formula, symmetry, case, method, calculated largest Eg near the Fermi energy [eV], calculated E_gap (HOMO-LUMO) [eV]
Ba2O3Zn, No. 15, "Si(O) center (site 1 of 4), 1-in-12 replacement", HSE06 hybrid DFT, 1.710, 1.710